Within HSE06, Ba16Sr7PtU8O48 in #139 is found to have a volume of 17.6 Å³/atom.